formula & symmetry & case & measured & method & remark & result \\
\hline
w-BN (11$\bar{2}$0) surface & P6$_{3}$mc, no. 186 & 6.4 Å thick layer & - & PET-OMAD-S (machine-learned potential) & - & surface energy 2.51 J/m2 \\
NbP (110) surface & I4$_{1}$md, no. 109 & 10.6 Å thick layer & - & PBE & - & work function 3.85 eV \\
Zn$_{5}$MgO$_{6}$ & P3m1, no. 156 & Al$_{Zn}$ (site 2 of 5), 1 of 15 replaced & - & PBEsol & - & substitution energy -2.71 eV \\
CuNa$_{2}$O$_{2}$ (010) surface & Immm, no. 71 & 6.8 Å thick layer & - & PBE & doubtful & density of states within about 0.2 eV of the Fermi level 0.288 states/eV per atom; spin polarisation near the Fermi level -6.77 % \\
zincblende GaAs (110) surface & F$\bar{4}$3m, no. 216 & 16.3 Å thick layer & surface energy = 0.87 J/m² ((110) face, fracture energy, fracture experiments) & PBE & - & surface energy 0.57 J/m2 \\
CdZn2Te3 & P3m1 & - & - & HSE06 & - & theoretical widest gap near the Fermi level 1.684 eV; theoretical gap between filled and empty levels 1.684 eV \\
chalcopyrite SnCdP$_{2}$ (110) surface & I$\bar{4}$2d, no. 122 & 8.3 Å thick layer & - & WC & - & ionization potential 5.25 eV \\
BP & P6$_{3}$/mmc, no. 194 & freestanding sheet, 3 layers thick & - & rev-vdW-DF2 & - & cleavage energy 0.39 J/m2 \\